Simulation summary

crystal	system	functional	remark	increase in infrared intensity per cell (equivalent single line of the same height) [km/mol]
low-cristobalite SiO2(101) (single-silanol coverage: 4.9 nm⁻²)	gain peak (mostly the O-H stretch of OH bonded to Si) in the infrared difference spectrum (after less before, reacting groups only, field normal to the surface, 20 cm-1 line width) of the step O-H* + MoCl5 → O-MoCl4* + HCl, 1.6 nm² cell	r²SCAN+rVV10	not checked against measurements; the product may have lower forms	8.0